DFT results

According to r²SCAN+rVV10, a free-standing (101) slab of polar orthorhombic (Pca21) Hf0.5Zr0.5O2 with 8 cation layers (polar axis along c, alternating Hf and Zr planes, 2 H2O adsorbed per 37 Å² surface cell on each side) (remark: not checked against measurements; includes the effect of the field from its faces' net charge; it may have no barrier to the lower form; only metastable) has an excess stress per surface in the direction of the 5.04 Å cell edge (positive values tensile) of -2.26 N/m, a half the slab's total excess 2D stress perpendicular to the 5.04 Å lattice vector (tensile positive) of 0.28 N/m and a per-face excess shear stress magnitude along the 5.04 Å cell vector of 0.42 N/m.